Calculated properties

Formula; Symmetry; Method; E_form [eV atom⁻¹]
RuNi5Cu2; P-6m2; GGA-PBEsol; 0.14
MoHfS₂Te₂; P6̄m2; rev-vdW-DF2; -0.89